Simulation summary

Al(CH$_{3}$)$_{3}$Br* → Al(CH$_{3}$)$_{3}$* + Br* on Mo(110) | harmonic transition-state theory on RPBE//rev-vdW-DF2 (remark: an adsorbate has partly split; a pose with a barely broken bond is lower; the path may rise further; only an estimate, as no saddle converged; further bonds break past the saddle) | log10 of the rate constant of the forward reaction in s⁻¹ at 200 °C: 11.3 | log10 of the rate constant of the forward reaction in s⁻¹ at 300 °C: 11.4 | log10 of the rate constant of the forward reaction in s⁻¹ at 400 °C: 11.5
the reaction cod* + O* → cyclo[CCH2CH2CHCHCH2CH2CH]* + OH* on Ru(0001), cod: 1,5-cyclooctadiene | harmonic transition-state theory on rev-vdW-DF2 (remark: this method missed its lab check on barriers) | log10(k$_{f}$/s⁻¹) at 200 °C, per site at unit coverages: 1.0 | log10(k$_{f}$/s⁻¹) at 300 °C, per site at unit coverages: 3.1 | log10(k$_{f}$/s⁻¹) at 400 °C, per site at unit coverages: 4.7 | common logarithm of the rate constant of the back reaction in s⁻¹ per site, at 300 °C and unit coverages: 5.2